Calculated properties

compound & case & theory & remark & isotropic part of the ⁶⁷Zn hyperfine interaction [MHz] & principal ⁶⁷Zn hyperfine coupling constant of smallest magnitude [MHz] & principal ⁶⁷Zn HFCC (middle in magnitude) [MHz] & largest-magnitude principal value of the ⁶⁷Zn hyperfine tensor [MHz] \\
\hline
amorphous ternary oxide containing gallium and zinc in a mole ratio of 1 to 5 & Zn atom (neighbours O at 1.93, 1.93 and 1.99 Å; nearest metal Zn at 2.53 Å; 2.21 Å from the defect) at an O vacancy (charge +1; the missing O was bonded to 5 Zn; nearest metals Zn at 2.2 Å, Zn at 2.2 Å, Zn at 2.3 Å, Zn at 2.4 Å and Zn at 2.7 Å) & r²SCAN & not checked against measurements; a learned potential made the glass; it may ionize in a larger cell; the isotropic part lacks core polarization; this form is never the stable one in HSE06 & 128 & 118 & 122 & 144 \\
underdense amorphous InGaZnO4 of density 4.75 g/cm³ & Zn atom (neighbours O at 1.89, 1.92, 1.99 and 2.14 Å; nearest metal Zn at 2.73 Å; 2.5 Å from the defect) at an O vacancy holding two H (charge +1; as two H on metals; the missing O was bonded to 1 In and 3 Zn; nearest metals Zn at 1.8 Å, In at 2.0 Å, Zn at 2.1 Å, Zn at 3.0 Å and Zn at 3.1 Å) & r²SCAN & a learned potential made the glass; the structure isn't a minimum in HSE06; the isotropic part lacks core polarization; this form is never the stable one in HSE06 & -9.4 & -8.4 & -9.1 & -10.6 \\
amorphous oxide with a metal composition of In:Ga:Zn = 1:3:6 & Zn atom (neighbours O at 1.94, 1.95 and 1.96 Å; H at 1.75 Å; nearest metal Ga at 2.88 Å; 1.75 Å from the defect) at interstitial H (charge 0; as H on metal; nearest metals Zn at 1.7 Å, Zn at 1.7 Å, Ga at 2.8 Å, Zn at 2.8 Å and Zn at 3.1 Å) & LAK on r2SCAN geometries & a learned potential made the glass; the structure isn't a minimum in HSE06; the isotropic part lacks core polarization; this form is never the stable one in HSE06 & -26.5 & -10.7 & -33.4 & -35.4 \\
amorphous ternary oxide containing gallium and zinc in a mole ratio of 1 to 2 & Zn atom (neighbours O at 1.93, 1.95 and 2.00 Å; H at 1.69 Å; nearest metal Zn at 3.02 Å; 1.69 Å from the defect) at interstitial H (charge 0; as H on metal; nearest metals Zn at 1.6 Å, Zn at 1.7 Å, Ga at 2.6 Å, Zn at 2.7 Å and Zn at 2.9 Å) & HSE06 on r2SCAN geometries & a learned potential made the glass; the structure isn't a minimum in HSE06; the isotropic part lacks core polarization; this form is never the stable one in HSE06 & -24.5 & -13.2 & -27.4 & -33.0 \\
amorphous Ga-Zn oxide (Ga:Zn = 1:1) & Zn atom (neighbours O at 1.91, 1.93, 1.96 and 2.00 Å; nearest metal Ga at 3.10 Å; 7.06 Å from the defect) at an O vacancy holding one H (charge 0; as H on metal; the missing O was bonded to 1 Ga and 3 Zn; nearest metals Zn at 1.7 Å, Zn at 2.0 Å, Ga at 2.2 Å, Zn at 2.3 Å and Ga at 3.3 Å) & LAK on r2SCAN geometries & not checked against measurements; a learned potential made the glass; the isotropic part lacks core polarization; this form is never the stable one in HSE06 & 7.5 & 6.8 & 7.1 & 8.7 \\